Formula  System  Functional  Remark  C_Q (e²qQ/h) of ¹⁷O [MHz]
low-density amorphous structure of InGaZnO4 at 4.75 grams per cubic centimetre  O atom (bonded to 2 In and 1 Zn; 3.37 Å from the defect) at interstitial H (charge -1; as H on metal; nearest metals Zn at 1.7 Å, In at 1.9 Å, In at 3.4 Å, Zn at 3.5 Å and Ga at 3.5 Å)  LAK on r2SCAN geometries  such values missed their lab check; a learned potential made the glass; usually not the lowest form at this charge; includes a lasting rearrangement of the glass  2.89